Computed values

polar orthorhombic (Pca21) HfO2 with Ce on 12.5% of the cation sites, (111) film at 0% biaxial strain, one quasi-random Hf28Ce4O64 cell, single domain, axis 1 the long one and 3 along the polarization as counted from fluorite
functional: DFT-PBEsol
remark: not checked against measurements
elastic constant C11: 359 GPa
elastic constant C22: 382 GPa
elastic constant C33: 376 GPa
elastic constant C23: 136 GPa
elastic constant C13: 121 GPa
elastic constant C12: 147 GPa

zinc blende Al0.75Sc0.25N with Ca on 2.08% of the cation sites and Zr on 2.08% of the cation sites, stress-free, one quasi-random Al34Sc12ZrCaN48 cell
functional: DFT (LDA)
remark: not checked against measurements
relative energy with respect to the wurtzite phase: 112.4 meV per formula unit

bare Mo(110) surface, band of the C-C stretch of CH3 bonded to C (mixed with the rock of CH3 bonded to C; skeletal bend at S bonded to C and three Mo; one mode per cell) at the reacting site after the step EtSH → SEt* + H* (EtSH dissociates at a bond to H), cell area 1.1 nm²
functional: DFT-PBEsol
remark: the product may have lower forms
mean internuclear distance r of the bonds taking part in the stretch: 1.508 angstrom

Heusler Ni2HfAl in Fm-3m, r2SCAN structure
functional: HSE06 + Boltzmann transport with a constant relaxation time
remark: the same calculation in r2SCAN missed its lab check on Hall coefficients for a constant mean free path; the mean Hall coefficient's sign depends on the scattering that is assumed
ordinary Hall coefficient R_0 in the weak-field limit at 295 K (negative for electron-like carriers): 0.226 ×10⁻¹⁰ m³/C

gas-phase electron-impact dissociative ionization e + CHFClBr → CFClBr⁺ + H + 2e
functional: ωB97M-V//ωB97X-D3(BJ)
thermochemical reaction threshold ΔE(0 K): 12.13 eV

reaction Ti(CH3CH(CH3)O)3(NH)* → Ti(CH3CH(CH3)O)3N* + H* on N/Ti-terminated TiN(100)
functional: optB88-vdW//rev-vdW-DF2
remark: this method puts whole depositions too far uphill
reaction energy E_rxn, non-interacting separate adsorbates: 0.90 eV

bare W(110), reaction [C4H11O3Si]* + Mo(CO)6 → [C4H11O3Si]Mo(CO)5* + CO at a full inhibitor layer of butyltrihydroxysilane (bound by Si(nBu)(OH)3 → SiC4H11O3* + ½ H2; 5.4 per nm²), 1.48 nm² cell, gas at 10 Pa
functional: transition-state theory on optB88-vdW//r2SCAN+rVV10
remark: not checked against measurements; from a constrained structure, not a true saddle; the final products' energy is unknown; with estimated vibrations
log10 of the site-normalized net reaction rate in s⁻¹ at 150 °C, with competing channels neglected: -49.6
log10 of the site-normalized net reaction rate in s⁻¹ at 250 °C, with competing channels neglected: -40.6
log10 of the site-normalized net reaction rate in s⁻¹ at 350 °C, with competing channels neglected: -34.5

wurtzite BeO in P63mc, N on O's site, charge -1
functional: DFT-r2SCAN
on-site force constant of N along the softest direction: 29.6 eV/Å²
on-site IFC of N (intermediate axis): 30.6 eV/Å²
N self-force constant along the stiffest principal axis: 30.6 eV/Å²

hydroxylated (-111)-oriented monoclinic HfO2 surface with 2.3 × 10¹⁴ terminal and 2.3 × 10¹⁴ bridging OH per cm², band of the antisymmetric Mo-O stretch of O bonded to Hf and Mo (mixed with the bend of OH bonded to two Hf; 3 modes per cell) at the reacting site after the step O-H* + MoO2Cl2 → O-MoO2Cl* + HCl, cell area 1.3 nm²
functional: r2SCAN+rVV10
remark: not checked against measurements; the product may have lower forms
out-of-plane IR intensity per cell: 42 km/mol

amorphous Si3N4 with 4.3 NH2 and 4.3 NH per nm², reaction Ru(chd)(CO)3 → Ru(chd)(CO)2* + CO (Ru(chd)(CO)3 = tricarbonyl(1,3-cyclohexadiene)ruthenium) at a full inhibitor layer of acetylacetone (enol) (bound by Hacac + NH2* → C5H7O2* + NH3; 3.4 per nm²), 1.16 nm² cell, gas at 10 Pa
functional: transition-state theory on ωB97M-V//r2SCAN+rVV10
remark: not checked against measurements; from a constrained structure, not a true saddle; its edge-sharing tetrahedra may be unusually reactive; one patch of a glass that a learned potential made; the slab has a lower form; with estimated vibrations
log10(k/s⁻¹) from the adsorbed state at 250 °C: -37.9

In-Ga-Zn oxide (amorphous, 2:1:1 metal atomic ratio), O atom (neighbours Zn at 1.86 Å (which has 4 O), In at 2.09 Å (5 O), In at 2.11 Å (6 O); 3.68 Å from the defect) at interstitial H (charge -1; as H on metal; nearest metals In at 1.8 Å, Ga at 2.4 Å, In at 2.6 Å, In at 3.2 Å and Zn at 3.4 Å)
functional: DFT-r2SCAN
remark: not checked against measurements; a learned potential made the glass; usually not the lowest form at this charge; includes a lasting rearrangement of the glass; without the cell's charged background, about 0.2 eV higher per unit of positive charge; with the core hole its sign may differ
O 1s binding energy shift in the initial-state approximation, relative to the O mean in the pristine film: -0.59 eV
initial-state ΔBE(O 1s) vs. the same atom without the defect: -0.47 eV

atomic H adsorbed on α-cristobalite SiO2(101) with 2.4 OSiMe3 and 2.4 OH per nm², coverage of 0.61 nm⁻²
functional: r2SCAN+rVV10
remark: not checked against measurements; one of several forms of this termination; at best metastable, as a reacted form is lower in r2SCAN+rVV10
binding energy to the surface (negative if bound): -0.12 eV
binding energy relative to ½ H2 (negative = more stable than ½ H2): 2.21 eV